Calculated properties

layer of adsorbed CH on N-terminated ε-TaN(10-11), 1.12 nm² surface supercell; optB88-vdW//rev-vdW-DF2 (remark: not checked against measurements); E_form per adsorbate (mean, 10.7 nm⁻², reference states CH4(g), H2(g)): 1.76 eV
low-cristobalite SiO2 (101) facet terminated by single silanols at 4.9/nm², Hf atom (in C9H17HfN2O3; bonded to 2 N and 5 C, and to O of the surface) of the adsorbed product of the step O-Hf(C5H5)(NMe2)2* + O3 → O-Hf(C5H5)(NMe2)(NMeCH2-OOOH)* (earlier: HfCp(NMe2)3 binds at O-H and loses NMe2 as HNMe2), at a coverage of 0.61/nm²; PBEsol ΔSCF on r2SCAN+rVV10 geometries (remark: not checked against measurements; the product may have lower forms; less sure for a transition metal in a compound); Hf 4f7/2 binding energy shift with respect to Hf coordinated by 3 N and 5 C in gas-phase CpHf(NMe2)3: 1.15 eV
missing oxygen atom in an amorphous InGaZnO4 network quenched at 3 K/ps, sample #6, 168 atoms; HSE06 (relaxed in HSE06) (remark: a learned potential made the glass; not checked against measurements; the RPA puts such levels lower in energy); EC − ε(+2/0) with each charge state at its lowest-energy site: -0.25 eV
monoclinic HfO2, As replacing O (As_{O}), O site, CN = 4 (Hf), d_avg = 2.20 Å, M = 0 μB (q = +5), 1 μB (q = +4), metastable at q = +5; HISS (remark: it has rearranged away from the named sites; one charge is never the lowest (negative U); an unsure charge correction; this method missed its lab check); (5+/4+) CTL above the VBM: 2.05 eV; (5+/4+) CTL below the CBM: 4.53 eV
tungsten substituted for titanium at the (131) twin boundary in C54-structured TiSi2, Ti-site substitution at a distance of 0.4 Å from the boundary plane, 0.73 nm² per solute atom, lattice parameters ordered a < b < c; r2SCAN (remark: not checked against measurements); segregation energy relative to a substitutional site in bulk TiSi2 (negative = favorable segregation): 0.09 eV
tetragonal TiAl3 [I4/mmm, tetragonal], C_{i} diffusion; RPBE on rescaled r2SCAN geometries (remark: not checked against measurements); activation energy for migration in the (001) plane neglecting zero-point energy: 2.02 eV; activation energy for migration in the (001) plane including r2SCAN zero-point energy: 1.98 eV
short-circuited Al(111)/wurtzite Al0.67Sc0.33N(0001)/Al(111) capacitor, 8 cation planes thick, ordered alloy with zigzag chains of the rarer cation, fcc Al strained to fit the film, abrupt single-domain model, with 1/3 N added for each outermost cation at its top interface; RPBE on r2SCAN+rVV10 geometries (remark: not checked against measurements; an electrode reconstructed; such voltages were far off in lab checks, mostly with the wrong sign); built-in potential at zero displacement field (top minus bottom electron barrier): -0.13 V
gaseous WO2S⁻, doublet, anion of: dioxosulfidotungsten; ωB97X-D3(BJ); Hirshfeld partial charge on tungsten: 0.44 e; Hirshfeld net atomic charge on each oxygen: -0.46 e; Hirshfeld partial charge on sulfur: -0.52 e; Hirshfeld spin on W: 1.01; Hirshfeld spin population ρ_spin of each O: 0.00; Hirshfeld spin on S: -0.02
gas-phase reaction ZnH(OSiMe3) → ZnH + OSiMe3; ωB97M-V//PBE0-D3(BJ) (remark: not checked against measurements; unsure, as CCSD(T) disagrees); bond dissociation enthalpy (BDE) at 298 K: 445.9 kJ mol⁻¹; ΔG_rxn at 298 K and 1 bar: 402 kJ mol⁻¹; ΔG_rxn at 500 K and 1 bar: 370 kJ mol⁻¹; ΔG_rxn at 700 K and 1 bar: 339 kJ mol⁻¹
interstitial Ca atom in a-SiC:H with 42% H, q = 0, average of the lowest-energy sites of the cells; r2SCAN (remark: not checked against measurements; the glass is a bond-switching model; the glass settled further in some cells); E_sol (ref. bulk Ca): -0.09 eV; solution energy relative to an isolated Ca atom: -2.20 eV
Y_Al–O_N complex at the 180° domain wall lying in the (10-10) plane of wurtzite AlN, zigzag inversion domain boundary IDB*, charge state +1, defect at fractional coordinates (0.333, 0.667, 0) and (0.333, 0.667, -0.5) of the non-polar parent cell, one defect per 93 Å² of wall; HSE06 on r2SCAN+rVV10 geometries (remark: not checked against measurements; uncorrected for its images' field, which can attract the wall); domain-wall binding energy of the defect (positive = bound): 0.020 eV; abs(E_domain 1 − E_domain 2) of the defect: 0.371 eV
amorphous In-Ga-Zn-O (In:Ga:Zn = 2:2:1), Ga atom (bonded to 5 O at 1.86 to 2.28 Å), undefected host, quenched structure no. 4; LAK on r2SCAN geometries (remark: such values missed their lab check; a learned potential made the glass); C_Q (e²qQ/h) of ⁷¹Ga: 14.5 MHz
carbon-depositing step CHCH(C)O* → CHCHO* + C* on the (111) face of molybdenum; rev-vdW-DF2 (remark: not checked against measurements); reaction energy relative to isolated adsorbed species, without coadsorbate interactions: 0.22 eV
one Cr atom on free-standing monolayer 1H-MoS2 with a 21.8° tilt boundary of pentagons and heptagons, with S-S bonds; rev-vdW-DF2 on r2SCAN+rVV10 geometries (remark: not checked against measurements; assumes that the spin changes freely; leaving the opening costs more); energy barrier for passing through the monolayer from its lowest-energy site: 1.48 eV
rutile TiO2, (110) film clamped to the lattice of RhO2, space group Cmm2, the ideal rutile cell's axes a ≤ b; PBEsol on r2SCAN+rVV10 geometries (remark: this method missed its lab check); electronic dielectric constant along a: 7.58; optical dielectric constant along the b axis: 7.58; ε^∞_cc: 8.14
NiCl2 bulk [R-3m], etch reaction NiCl2(s) + 2 HBr(g) → NiBr2(g) + 2 HCl(g); r2SCAN+rVV10; net reaction energy per atom removed: 2.30 eV
amorphous ternary oxide containing indium and gallium in a mole ratio of 3 to 1, O atom (bonded to 3 In and 1 Ga; 2.72 Å from the defect) at an O vacancy holding one H (charge -1; as H on metal; the missing O was bonded to 3 In and 1 Ga; nearest metals In at 2.0 Å, Ga at 2.1 Å, In at 2.5 Å, In at 3.3 Å and In at 3.6 Å); r2SCAN (remark: such values missed their lab check; a learned potential made the glass; it may ionize in a larger cell; metals trap two of the electrons, and in HSE06 such forms are almost never as stable as charge +1; includes a lasting rearrangement of the glass); C_Q(¹⁷O): -2.80 MHz; EFG asymmetry parameter η: 0.85
cobalt at the coincidence-lattice interface of molybdenum (110) with the tantalum-terminated (0001) face of WC-type TaN, 1 solute per 1.05 nm², 15:14 surface unit cell match, twist angle 0.4°, TaN strain 1.4% and -0.7%; PBEsol (remark: the same calculation in r2SCAN missed its lab check; an idealized interface, with no sites tried inside the TaN); change in Griffith work of interfacial separation per solute atom (Rice-Wang, negative if embrittling), solute on the molybdenum fracture surface: -0.18 eV
the reactant complex of the gas-phase reaction Mo(MeCp)(CO)(NO) + HOSiH2OSiH2OH → MoH(OSiH2OSiH2OH)(MeCp)(CO)(NO), singlet; second reactant: a molecular model of a pair of neighbouring silanols; surface modeled: silica; PW6B95-D3(BJ)//ωB97X-D3(BJ) (remark: not checked against measurements); H_rel (298 K, separated reactants as zero): -166.9 kJ mol⁻¹
polar orthorhombic ZrO2 (space group Pca2_1) with 12.5% of the cations replaced by Y and 12.5% by Ta, fully relaxed, one Zr24Y4Ta4O64 SQS, uniform shift-across (SA) switching path through Pbcm, O passing through the cation planes; HSE06 on r2SCAN+rVV10 geometries; calculated electronic band gap (at the transition state): 5.07 eV
gaseous HfF3(NH2), name: amidotrifluorohafnium; binary-encounter-Bethe (BEB) theory on Hartree-Fock orbitals with an ωB97M-V threshold (remark: not checked against measurements; Hartree-Fock's electronic state may differ from DFT's); σ_ion (total, electron impact, 12 eV): 0.141 Å²; σ_ion (total, electron impact, 15 eV): 0.444 Å²; σ_ion (total, electron impact, 20 eV): 1.50 Å²; σ_ion (total, electron impact, 30 eV): 4.09 Å²; σ_ion (total, electron impact, 50 eV): 6.76 Å²; σ_ion (total, electron impact, 70 eV): 7.91 Å²
gas-phase ligand exchange WH2Cp2 + Al(CH3)3 → WH(CH3)Cp2 + AlH(CH3)2; ωB97M-V//ωB97X-D3(BJ); ratio of the Eckart tunneling-corrected to the uncorrected rate constant for the highest TS at 100 °C: 1.2; ratio of the Eckart tunneling-corrected to the uncorrected rate constant for the highest TS at 200 °C: 1.1; ratio of the Eckart tunneling-corrected to the uncorrected rate constant for the highest TS at 300 °C: 1.1; ratio of the Eckart tunneling-corrected to the uncorrected rate constant for the highest TS at 400 °C: 1.1
dissociation of adsorbed SiCl3I into adsorbed SiCl3 and an adsorbed I atom on Si-terminated MnP-type RhSi(011) (axes b < a < c); harmonic transition-state theory on r2SCAN+rVV10//rev-vdW-DF2 (remark: the same calculation in rev-vdW-DF2 missed its lab check on barriers; only an estimate, as no saddle converged); log10 of the forward rate constant in s⁻¹ at 200 °C: 8.9; log10 of the forward rate constant in s⁻¹ at 300 °C: 9.6; log10 of the forward rate constant in s⁻¹ at 400 °C: 10.1; log10 of the reverse rate constant in s⁻¹ at 300 °C, per site at unit coverages: -2.9; log10 of the reactive uptake coefficient per gas-surface collision at T = 300 °C: -1.2
dissociative electron ionisation of an isolated CFI2 molecule giving neutral CFI, I⁺ and 2 outgoing electrons; B2GP-PLYP-D3(BJ)//ωB97X-D3(BJ) (remark: not checked against measurements); thermodynamic threshold energy at 0 K: 11.79 eV